Calculated properties

When Ca$_2$Ni$_3$CuSiGe (P3m1, no. 156) is calculated with r2SCAN, the density of states within about 0.2 eV of the Fermi level is 0.486 states/eV per atom, the shear modulus (Hill average) is 43.96 GPa, the Young's modulus (Hill average) is 112.0 GPa, the elastic constant C11 is 219.8 GPa, the elastic constant C12 is 72.53 GPa and the elastic constant C13 is 23.65 GPa.